Compound	Case	Method	Remark	Isotropic component of the ¹⁷⁷Hf hyperfine tensor [MHz]	Axial hyperfine constant b of hafnium-177 with A∥ = a + 2b [MHz]
baddeleyite-type hafnium oxide	F-for-O substitution (F(O)), charge 0, spin 1/2, on the O site with 3 Hf at a mean 2.08 Å, about C1 symmetry, nucleus: Hf with 7 O at 2.04 to 2.26 Å, 5.66 Å from the atom with the most spin	DD-PBE0 on HSE06 geometries	hardly checked against measurements for such a metal; the orbital term is left out, and may be large; the isotropic part lacks core polarization	17.9	-0.44